First-principles data

Calculations on Re2CuSnSb4 in #121 with r²SCAN yield a ρ of 7.59 g/cm^3, an E_hull (compound itself excluded from the hull) of 723 meV atom⁻¹, a cohesive energy of 3.33 eV/atom and a D(E_F) of 0.72 per eV per atom. Calculations on SrMn2H6 in #191 with r²SCAN yield a ρ of 3.68 g/cm^3, an E_hull (compound itself excluded from the hull) of -57 meV atom⁻¹, a cohesive energy of 2.79 eV/atom and a D(E_F) of 0.20 per eV per atom. With r²SCAN, we obtain for LiScSi2O6 pyroxene in #15 a ρ of 3.07 g/cm^3, an E_hull (compound itself excluded from the hull) of -5 meV atom⁻¹ and a cohesive energy of 6.37 eV/atom. Calculations on PdAu3Sb2 in #166 with r²SCAN yield a ρ of 12.01 g/cm^3, an E_hull (compound itself excluded from the hull) of 230 meV atom⁻¹, a cohesive energy of 3.19 eV/atom and a D(E_F) of 0.38 per eV per atom. Calculations on BeSbF5 in C2/m with r2SCAN+rVV10 yield a ρ of 3.31 g/cm^3, an E_hull (compound itself excluded from the hull) of 81 meV atom⁻¹ and a cohesive energy of 4.45 eV/atom. Calculations on Sr2NiIrO6 in #87 with r2SCAN+U yield a ρ of 7.12 g/cm^3. With r2SCAN+rVV10, we obtain for Cs2AuInBr6 in #139 a ρ of 5.16 g/cm^3, an E_hull (compound itself excluded from the hull) of 79 meV atom⁻¹ and a cohesive energy of 2.94 eV/atom. Calculations on Fr5Cu4O9 in Immm with r²SCAN yield a ρ of 5.86 g/cm^3 and an E_hull (compound itself excluded from the hull) of 81 meV atom⁻¹. With r2SCAN+rVV10, we obtain for Tl3SbTeSe2 in Cm a ρ of 7.52 g/cm^3, an E_hull (compound itself excluded from the hull) of 30 meV atom⁻¹ and a cohesive energy of 2.89 eV/atom. Calculations on Tl2MnSnSe4 in #121 with r2SCAN+rVV10 yield a ρ of 6.85 g/cm^3, an E_hull (compound itself excluded from the hull) of -6 meV atom⁻¹ and a cohesive energy of 3.41 eV/atom. Calculations on K2BiIO6 in R-3 with GGA-PBE yield a ρ of 5.56 g/cm^3 and a cohesive energy of 3.45 eV/atom. With r2SCAN+rVV10, we obtain for NiTaTe2 in #53 a ρ of 9.07 g/cm^3, an E_hull (compound itself excluded from the hull) of -5 meV atom⁻¹, a cohesive energy of 4.98 eV/atom and a D(E_F) of 0.41 per eV per atom.